{"compound": "Th3P4-type hafnium(IV) nitride", "system": "+2.4% uniaxial strain along [111], other dimensions held", "method": "DFT (r2SCAN)", "hole mass (harmonic mean over directions) [m_e]": 0.598, "energy relative to the unstrained cell [meV/atom]": 5.730, "uniaxial stress, positive in tension [GPa]": 6.543}
{"compound": "trigonal Ca2TeF2", "space_group": "P-3m1", "method": "DFT (PBEsol)", "formation energy [eV/atom]": -2.93}
{"compound": "monoclinic CaSb4", "space_group": "P2_1/c", "method": "DFT (LDA)", "remark": "doubtful: it includes the strain energy of another functional's geometry", "formation energy [eV/atom]": -0.24}
{"compound": "rhombohedral InAuSe2", "space_group": "R-3m", "method": "DFT (r2SCAN)", "elastic constant C33 [GPa]": 206.7, "elastic constant C44 [GPa]": 3.00, "Poisson's ratio (Hill average)": 0.416}
{"compound": "rhombohedral Ta4Ge3P", "space_group": "R-3m", "method": "PET-MAD-S 1.6 (machine-learned potential)", "volume [Å³/atom]": 17.3}
{"compound": "orthorhombic Li5NI2", "space_group": "Immm", "method": "DFT (PBEsol)", "elastic Debye temperature [K]": 255.9}
{"compound": "rhombohedral MgPbIn2Cl6", "space_group": "R-3", "method": "MACE-MPA-0 (machine-learned potential)", "bulk modulus [GPa]": 22}
{"compound": "tetragonal HfCdCu2Se4", "space_group": "I-42m", "system": "-1% uniaxial strain along [001]", "method": "MACE-MPA-0 (machine-learned potential)", "energy relative to the unstrained cell [meV/atom]": 0.239, "uniaxial stress, positive in tension [GPa]": -0.299}
{"compound": "Pd3S", "space_group": "Cmcm", "method": "DFT (r2SCAN)", "lattice constant a [Å]": 7.358, "lattice constant b [Å]": 5.354, "lattice constant c [Å]": 6.406, "density [g/cm³]": 9.246, "mean distance to the nearest neighbour [Å]": 2.321, "shortest distance from S to its first shell of neighbours [Å]": 2.301, "observed": "Pd3S (orthorhombic high-temperature phase, Ama2): density 9.58 g/cm³ (quenched, direct density measurement)"}
{"compound": "tetragonal Ni2MnSb", "space_group": "P4/mmm", "method": "PET-OMat-S (machine-learned potential)", "bulk modulus [GPa]": 89}
{"compound": "BaLa4Y4", "space_group": "I4/mmm", "system": "on the lattice of BaEu4Y4", "method": "MS1", "density of states within about 0.2 eV of the Fermi level [states/eV per atom]": 1.446}
{"compound": "monoclinic Sn4Mg3GeO8", "space_group": "Pm", "system": "at 3 GPa", "method": "rev-vdW-DF2", "lattice constant a [Å]": 6.146, "lattice constant b [Å]": 3.364, "lattice constant c [Å]": 11.80, "density [g/cm³]": 5.100, "mean distance to the nearest neighbour [Å]": 2.028}
{"compound": "cubic AgCo2Nb", "space_group": "Pm-3m", "method": "DFT (PBEsol)", "transverse speed of sound in a polycrystal [km/s]": 2.396, "elastic Debye temperature [K]": 337.6}
{"compound": "RbCuF6", "space_group": "R-3m", "system": "on the lattice of RbAgF6", "method": "MGGAC", "remark": "doubtful", "mean electron effective mass [m_e]": 4.89}
{"compound": "monoclinic InSbS2", "space_group": "C2/m", "method": "DFT (LDA)", "formation energy [eV/atom]": -0.50}
{"compound": "C10H10Br4", "space_group": "P21/c", "system": "at 2 GPa", "method": "HSE06+D3(BJ)", "calculated band gap [eV]": 3.68}